Simulation summary

Measurements on TaSi2 (hexagonal, P6222) find a density of 9.14 g/cm³ (theoretical density). According to DFT (PBE), tetragonal TaSi$_2$ (I4/mmm, tetragonal) has an a-axis lattice constant of 3.284 Å, a c of 8.214 Å, a density ρ of 8.891 g/cm³, an average nearest-neighbour interatomic distance of 2.688 Å and a minimum interatomic distance of 2.681 Å.

According to DFT-LDA, a (110)-oriented tetragonal Pb$_2$SeS surface (P4/mmm, tetragonal) (6.1 Å thick) has an ionisation energy of 4.7 eV.

At the DFT-LDA level, the (010) surface of TaNb2CN2 (Immm) (4.4 Å film) shows a mean density of states in a window of roughly ±0.2 eV centred on E$_F$ of 0.480 states/eV per atom.

According to DFT (PBE), a neutral missing arsenic atom in luzonite-type In$_3$GaAs$_4$ (P$\bar{4}$3m, cubic) (relative to the pure elements, supercell of 32 atoms) (remark: doubtful: it includes the strain energy of another functional's geometry) has a ΔE$_f$ of 1.8 eV.

According to PBE+D3(BJ), rhombohedral ZnBi$_2$Se$_4$ (R$\bar{3}$m, rhombohedral) has an a-axis lattice constant of 4.044 Å, a c of 37.52 Å, a density ρ of 7.494 g/cm³, an average nearest-neighbour interatomic distance of 2.780 Å and an average interlayer spacing of 12.51 Å.

At the WC level, tetragonal GeSi$_5$ (I$\bar{4}$m2, tetragonal) (remark: doubtful: it includes the strain energy of another functional's geometry) shows a formation enthalpy of 0.0 eV atom⁻¹.

Experimentally, Na2SnO3 (phase not stated) has a formation enthalpy of -276 kcal/mol, or -1.99 eV/atom (298 K). At the r2SCAN+D3(BJ) level, monoclinic Na$_2$SnO$_3$ (C2/c, monoclinic) (remark: doubtful: it includes the strain energy of another functional's geometry) shows a formation enthalpy of -2.0 eV atom⁻¹.

According to HSE06 hybrid DFT, Te substituting for Br in a sheet of Ge2PBr (12.5% Te) (remark: doubtful: the moment doesn't fit the electron count, so bands are partly filled on this k-mesh) has a computed maximum bandgap in the neighbourhood of the Fermi energy of 1.126 eV, a computed occupied-unoccupied gap of 0.000 eV, a total magnetization of the cell of 0.500 Bohr magnetons and a largest local magnetic moment (spin contribution) of 0.089 Bohr magnetons.

At the r2SCAN meta-GGA level, a (11$\bar{2}$0)-oriented rhombohedral AlNbN$_2$ surface (R$\bar{3}$m, rhombohedral) (4.3 Å thick) shows a mean density of states in a window of roughly ±0.2 eV centred on E$_F$ of 0.298 states/eV per atom.

At the r2SCAN meta-GGA level, InAlPAs (Pmm2) shows a computed maximum bandgap in the neighbourhood of the Fermi energy of 1.506 eV and a computed occupied-unoccupied gap of 1.506 eV.

At the DFT (PBEsol) level, SnSi2O6 (C2) shows a density ρ of 3.531 g/cm³, an average nearest-neighbour interatomic distance of 1.662 Å, an a-axis lattice constant of 9.196 Å, a unit-cell parameter b of 4.871 Å, a c of 5.688 Å and a lattice angle β of the conventional cell of 90.71 degrees.

Experimentally, AlAs (F-43m) has a formation enthalpy of -27.8 kcal/mol (298 K). At the MS2 level, WZ AlAs (remark: doubtful: it includes the strain energy of another functional's geometry) shows a formation enthalpy of -0.6 eV atom⁻¹.